First-principles data

Compound & Symmetry & Case & Theory & Remark & Magnetization M [Bohr magnetons per atom] \\
\hline
CoCaS2O8 & C2/m & - & B3LYP & - & 0.25 \\
Hf2VS2Se4 & C2 & in the SnHf2S2Se4 lattice & rVV10 & - & 0.12 \\
Mn3MgSeSTe2 & Pm & - & r2SCAN & not the ground state & 1.88 \\
yttrium nickel oxide YNiO3 & R-3c & in the LaNiO3 lattice & PBEsol & - & 0.12 \\
BaRuPb2O6 & R-3 & - & OFR2 & - & 0.19 \\
hafnium vanadium nitride Hf3VN & Pm-3m & in the Hf3TiN lattice & r2SCAN & doubtful & 0.29 \\
Y-Ti-Ag compound YTiAg4 & Cmmm & - & PBEsol & - & 0.11 \\
L21 InPd2Mn & - & at 5 GPa & HSE06 & - & 1.16 \\
Ag2RuBr6 & R-3 & - & PBE0 & - & 0.22 \\
Fe-Al compound Fe2Al & P-3m1 & - & HSEsol & - & 1.73 \\
iron germanide Fe5Ge & Cmmm & - & r2SCAN+rVV10 & - & 2.18 \\
strontium aluminum iron oxide Sr6AlFeO2 & Fm-3m & -1.5% [111] uniaxial strain & r2SCAN & - & 0.12 \\
cesium osmium fluoride CsOsF6 & R-3 & - & PBEsol+SOC & - & 0.35 \\
Ra2LaOsO6 & Fm-3m & - & r2SCAN & not the ground state & 0.30 \\
Ta2VCu & P42/mmc & - & BEEF-vdW & - & 0.21 \\
Ni5Pd3Ag2 & C2 & - & HSE06 & doubtful: the cell isn't fully relaxed & 0.51 \\